Compound, Case, Method, Remark, "Transition-state energy relative to that on the clean surface, both referenced to the gas phase [eV]"
the reaction CH3CH(CH3)OH* → CH3CH(CH2)OH* + H* on Ru(0001) precovered with 1.9 (MeCp) per nm², 1.59 nm² cell, optB88-vdW//rev-vdW-DF2, the same calculation in rev-vdW-DF2 missed its lab check on clean surfaces' barriers; the clean surface's cell may differ in width, 0.22
elementary step Ir(CH₂CHCH₂)(CO)₃* → Ir(CH₂CHCH)(CO)₃* + H* on CH₂CHCH₂-covered Ir(111) with 3.1 preadsorbed CH₂CHCH₂ per nm², 1.61 nm² cell, optB88-vdW//rev-vdW-DF2, "the same calculation in rev-vdW-DF2 missed its lab check on clean surfaces' barriers; the barrier may be far too high, as the path may not begin at the reactant's lowest pose; it binds differently on the clean surface", 1.07